According to HISS, an O vacancy with added N near the interface of amorphous Al2O3 on amorphous InGaZn4O7 (0.2 Å into the amorphous Al2O3 from interface 1) (remark: one site in one model; a metastable level in HSE06; the same calculation in HSE06 missed its lab check) has a (+1/0) charge transition level above the a-InGaZn4O7 VBM of 1.56 eV and a (0/-1) charge transition level above the a-InGaZn4O7 VBM of 1.78 eV.
At the TASK level, V_O with 2 added H near the a-HfO2/a-InGaZn4O7 interface (0.6 angstroms inside the InGaZn4O7 (amorphous) from interface 1) (remark: one site in one model; a metastable level in HSE06; the glass itself may hold the carrier; the same calculation in HSE06 missed its lab check) shows a (+1/0) charge transition level above the a-InGaZn4O7 VBM of 0.63 eV.